Calculated properties

When Al on Ga's site next to a vacancy of Zn in InGaZnO4 (P2/m) (Ga and Zn ordered in rows, charge -2) is calculated with DFT (r2SCAN) (remark: such values missed their lab check), the O 1s binding energy shift relative to defect-free bulk in the initial-state approximation (single atom 3.4 Å from the defect centre) is -0.80 eV and the O 1s binding energy shift relative to defect-free bulk in the initial-state approximation (single atom 3.6 Å from the defect centre) is -1.38 eV.